Simulation summary

1. silanol-terminated alpha-quartz SiO2 (0001) surface, 9.7 OH nm⁻², all geminal, etch step (*O)SiF3 + HF(g) + HF(g) → *OH + HF(g) + SiF4(g) (HF breaking the last Si-O back bond, with a second HF as the proton's relay; once the site has reacted with 1 HF), 1.44 nm² cell: rev-vdW-DF2//r2SCAN+rVV10 (remark: r2SCAN+rVV10 missed its lab check on barriers; a higher saddle may lie on the way; other bonds change too; the saddle covers only a later part of the step; the saddle covers only part of the step) Ea,rev (from an intermediate) 0.51 eV